Calculated properties

Calculations on monoclinic ordered ZnSn0.5Ge0.5N2 in Pc, no. 7 with r²SCAN, with faces that PET-OMat relaxed and DFT didn't yield an E_f of a 5 nm particle (ML-relaxed slabs, no DFT relaxation) of -0.059 eV atom⁻¹. Calculations on cubic ThAu2In in Fm-3m, no. 225 with r²SCAN, with faces that PET-OMat relaxed and DFT didn't yield an E_f of a 5 nm particle (ML-relaxed slabs, no DFT relaxation) of -0.529 eV atom⁻¹.